We ran rev-vdW-DF2//r2SCAN+rVV10 on SiCl4 adsorbed on hydroxylated α-Al2O3(0001), with 5.1 terminal OH and 5.1 bridging OH per nm² (coverage 0.73 per nm², intact) (remark: not checked against measurements; at best metastable, as a reacted form is lower in r2SCAN+rVV10) and found that its adsorption energy E_ads (negative = exothermic) is -0.27 eV. When BuNH2 adsorbed on bare Cu(111) (coverage 1.14 per nm², intact) is calculated with r2SCAN+rVV10 (remark: this method missed its lab check), the adsorption energy E_ads (negative = exothermic) is -1.23 eV. When WF6 on β-Si3N4(0001) with surface coverages of 6.0 NH2/nm² and 6.0 NH/nm² (coverage 0.67 per nm², intact) is calculated with ωB97M-V//r2SCAN+rVV10 (remark: not checked against measurements), the adsorption energy E_ads (negative = exothermic) is -1.01 eV. When HF on Si(111) whose top Si atoms each carry one OH (coverage 0.87 per nm², intact) is calculated with ωB97M-V//r2SCAN+rVV10 (remark: not checked against measurements; an idealized termination), the adsorption energy E_ads (negative = exothermic) is -0.70 eV. When Ru(acac)3 adsorbed on W(110), with half a layer of O in threefold hollows (2×1) (coverage 0.59 per nm², intact) is calculated with rev-vdW-DF2 (remark: not checked against measurements; partly dissociated, with a bond stretched by over 18%), the adsorption energy E_ads (negative = exothermic) is -1.92 eV. We ran optB88-vdW//rev-vdW-DF2 on the Rh(acac)(CO)2 surface species (acac = 2,4-pentanedionate) on (111)-oriented Rh (acac: acetylacetonate) (remark: the same calculation in rev-vdW-DF2 missed its lab check) and found that its E_ads (negative if bound) is -3.27 eV and its formation energy relative to Rh(s), CH4(g), H2O(g) and H2(g) is 6.08 eV. We ran RPBE-D3//r2SCAN+rVV10 on Mo(NMe2)4 adsorbed on bare monoclinic WO3(001) (coverage 0.92 per nm², intact) (remark: not checked against measurements; the gap nearly closes, so it's sensitive to the cell and method) and found that its adsorption energy E_ads (negative = exothermic) is -2.88 eV. We ran RPBE on NH3 adsorbed on bare Al(111) (coverage 0.91 per nm², intact) (remark: the same calculation in r2SCAN+rVV10 missed its lab check) and found that its adsorption energy E_ads (negative = exothermic) is -0.40 eV. When CO2 adsorbed on α-cristobalite SiO2(101) with 4.9 Si-CH3 per nm² (coverage 0.61 per nm², intact) is calculated with r2SCAN+rVV10 (remark: not checked against measurements; at best metastable, as a reacted form is lower in r2SCAN+rVV10), the adsorption energy E_ads (negative = exothermic) is -0.25 eV. When CH2C(NH2)NH2 adsorbed on Ni/Si-terminated NiSi(111) is calculated with RPBE//rev-vdW-DF2 (remark: the same calculation in rev-vdW-DF2 missed its lab check), the E_ads (negative if bound) is -1.13 eV and the formation energy referenced to gas-phase CH4, NH3 and H2 is 2.49 eV. We ran HSE06-D3//r2SCAN+rVV10 on SiMe3(NHSiMe3) adsorbed on amorphous HfO2 with 6.7 OH per nm² (coverage 0.84 per nm², intact) (remark: not checked against measurements; one small patch, and a learned potential made the glass) and found that its adsorption energy E_ads (negative = exothermic) is -1.33 eV. We ran r2SCAN+rVV10 on AlMe2Cl adsorbed on bare C54-TiSi2(001) (coverage 0.64 per nm², intact) (remark: not checked against measurements; the thin slab distorts; counts from the monomer, though the vapour can be largely dimers; the surface is metastable, as it has a lower form; at best metastable, as a reacted form is lower in r2SCAN+rVV10) and found that its adsorption energy E_ads (negative = exothermic) is -2.20 eV. When SiMe3(NMe2) adsorbed on amorphous Si2N2O with 1.7 NH2, 3.4 OH and 3.4 NH per nm² (coverage 0.85 per nm², intact) is calculated with r2SCAN+rVV10 (remark: not checked against measurements; one small patch, and a learned potential made the glass; the surface is metastable, as it has a lower form), the adsorption energy E_ads (negative = exothermic) is -0.81 eV. When cyclo[C(CH2)CHCHCHCH] adsorbed on Ir(211) is calculated with optB88-vdW//rev-vdW-DF2 (remark: the same calculation in rev-vdW-DF2 missed its lab check), the E_ads (negative if bound) is -3.85 eV and the formation energy relative to CH4(g) and H2(g) is 3.92 eV. We ran RPA@PBEsol//r2SCAN+rVV10 on atomic N adsorbed on TiN(111), with a full layer of O in the places of the next N (coverage 1.08 per nm²) (remark: not checked against measurements; an idealized termination; a bond of the surface opens) and found that its adsorption energy E_ads (negative = exothermic) is -1.41 eV. When AlH2(Me-amd)/Ru(0001) (Me-amd: N,N'-dimethylacetamidinate) is calculated with r2SCAN+rVV10//rev-vdW-DF2 (remark: the same calculation in rev-vdW-DF2 missed its lab check; some starts fell apart, so it may be short-lived), the E_ads (negative if bound) is -4.09 eV and the formation energy relative to Al(s), CH4(g), NH3(g) and H2(g) is 0.67 eV. We ran optB88-vdW//rev-vdW-DF2 on MoCl4 on Cl/Mo(110) at an Cl precoverage of 5.3 atoms/nm² (1.12 nm² cell) (remark: the same calculation in rev-vdW-DF2 missed its lab check on clean surfaces; the layer rearranges into a higher form than its reference, and a lower one may exist; it may split as it lands) and found that its E_ads (negative if bound) is -4.16 eV. When OH adsorbed on hydroxylated monoclinic ZrO2(-111), with 4.5 bridging OH per nm² (coverage 0.75 per nm², intact) is calculated with ωB97M-V//r2SCAN+rVV10 (remark: not checked against measurements), the adsorption energy E_ads (negative = exothermic) is -1.35 eV. When chd adsorbed on Ru/Si-terminated CsCl-type RuSi(110) (chd: 1,3-cyclohexadiene) is calculated with optB88-vdW//rev-vdW-DF2 (remark: the same calculation in rev-vdW-DF2 missed its lab check), the E_ads (negative if bound) is -1.41 eV and the formation energy relative to CH4(g) and H2(g) is 5.09 eV. When acetic acid adsorbed on bare Ge(100), with buckled dimers (p(2×2)) (coverage 0.78 per nm², intact) is calculated with ωB97M-V//r2SCAN+rVV10 (remark: the same calculation in r2SCAN+rVV10 missed its lab check), the adsorption energy E_ads (negative = exothermic) is -1.01 eV. When AlHCl2 on Al-terminated θ-CuAl2(001) is calculated with rev-vdW-DF2 (remark: this method missed its lab check), the E_ads (negative if bound) is -1.72 eV and the formation energy (reference species: Al(s), HCl(g), H2(g)) is -3.39 eV. When SiH3Cl adsorbed on Si-terminated ZrSi2(021) (axes c < a < b) is calculated with rev-vdW-DF2 (remark: this method missed its lab check), the E_ads (negative if bound) is -0.50 eV and the formation energy referenced to gas-phase SiH4, HCl and H2 is -1.26 eV. We ran ωB97M-V//r2SCAN+rVV10 on AlEt3 adsorbed on bare amorphous InGaZnO4 (coverage 0.86 per nm², intact) (remark: not checked against measurements; one small patch, and a learned potential made the glass; counts from the monomer, though the vapour can be largely dimers; at best metastable, as a reacted form is lower in r2SCAN+rVV10) and found that its adsorption energy E_ads (negative = exothermic) is -2.77 eV. We ran RPBE-D3//r2SCAN+rVV10 on TiF4/anatase-TiO2(101), clean surface (coverage 0.86 per nm², intact) (remark: not checked against measurements) and found that its adsorption energy E_ads (negative = exothermic) is -0.79 eV. When SiH4/diamond(100)-2×1 (bare, symmetric dimers) (coverage 0.99 per nm², intact) is calculated with RPA+rSE@PBEsol//r2SCAN+rVV10 (remark: not checked against measurements; at best metastable, as a reacted form is lower in r2SCAN+rVV10), the adsorption energy E_ads (negative = exothermic) is -0.21 eV. When CHF3 adsorbed on AlN(0001), with NH2 on three in four of the top Al atoms and NH3 on the rest (coverage 1.00 per nm², intact) is calculated with ωB97M-V//r2SCAN+rVV10 (remark: not checked against measurements; the slab has an unscreened polarization field), the adsorption energy E_ads (negative = exothermic) is -0.27 eV. When Mo(NtBu)2(NMe2)2 adsorbed on bare β-Mo2N(001) (coverage 0.69 per nm², intact) is calculated with rev-vdW-DF2 (remark: the same calculation in r2SCAN+rVV10 missed its lab check; the surface is metastable, as it has a lower form), the adsorption energy E_ads (negative = exothermic) is -5.05 eV.